{"formula": "a-Si3N4 with 4.3 NH2 sites and 4.3 NH sites per nm² of surface", "case": "C atom (in a molecule with no bond to the surface; bonded to 3 H and N; one of 2 alike) of intact adsorbed SiMe3(NMe2), coverage 0.86 per nm²", "xc": "HSE06 ΔSCF on r²SCAN+rVV10 geometries", "remark": "not checked against measurements; one small patch, and a learned potential made the glass; the surface is metastable, as it has a lower form", "core-level C 1s binding-energy shift (relative to C bonded to 3 H and N in gaseous SiMe3(NMe2)) [eV]": -0.93}
{"formula": "a Ga vacancy near the interface of Al2O3 on In0.5Ga0.5As(110)", "case": "1.0 Å into the In0.5Ga0.5As from interface 1, the upper (110) face of In0.5Ga0.5As against Al2O3, at a site bonded to 3 As + 1 O", "xc": "hybrid DFT (HSE06)", "remark": "one site in one model; this method missed its lab check", "isotropic As-75 hyperfine coupling of the atom with the most spin (charge state 0) [MHz]": 59.6}
{"formula": "W (wolfram)", "sg": "Im-3m", "case": "ordered alloy formed by replacing 1 out of every 16 W atoms with Au, neutral W15Au cell of symmetry Pm-3m", "xc": "DFT (r2SCAN)", "remark": "good to about 1 Å³", "volume change per Au atom (from the pure host) [Å³]": 1.7}
{"formula": "reaction Cu(acac)2* → Cu(CH3C(O)CHC(CH2)O)(acac)* + H* on Al/Cu-terminated η2-CuAl(001) (axes b < c < a)", "case": "acac: acetylacetonate", "xc": "r²SCAN+rVV10//rev-vdW-DF2", "remark": "this method puts whole depositions too far uphill", "reaction energy (each species adsorbed separately) [eV]": -0.74}
{"formula": "rocksalt MgO with 2 substitutional Y_Mg and 1 V_Mg per 16 f.u.", "case": "lowest arrangement found, stress-free, space group C2", "xc": "DD-PBE0 on r²SCAN+rVV10 geometries", "remark": "not checked against measurements", "theoretical band gap [eV]": 7.4}
{"formula": "hexagonal boron nitride", "case": "Mg-for-B substitution, at the measured lattice, charge +1, spin 1, about C3v symmetry, nucleus: N with 3 B at 1.44 to 1.45 Å, 2.42 Å from the atom with the most spin, mean of 6 alike", "xc": "hybrid DFT (HSE06)", "principal ¹⁴N hyperfine value (smallest in size) [MHz]": 2.24, "principal ¹⁴N hyperfine value (middle in size) [MHz]": 2.37, "principal ¹⁴N hyperfine value (largest in size) [MHz]": 5.72, "core-polarization part of the isotropic ¹⁴N hyperfine coupling [MHz]": -1.05}
{"formula": "A-lanthanum sesquioxide", "case": "vanadium-for-La substitution, net spin 2 μB at charge 0 and 3 μB at charge -1", "xc": "DD-r²SCAN", "remark": "from an extrapolated curve; such values missed their lab check", "relaxation energy (charge -1, from the geometry of charge 0) [eV]": 1.73}
{"formula": "GaF3(01-12) at its fivefold site", "case": "ligand transfer F* + NbCl5 → Cl* + NbFCl4, which hands Cl to a top Ga atom (originally bonded to 5 F), 2.01 nm² cell", "xc": "r²SCAN+rVV10", "remark": "the ligand ends on another atom", "zero-point correction to the reaction energy (from the separated reactants to the separated products) [eV]": 0.00}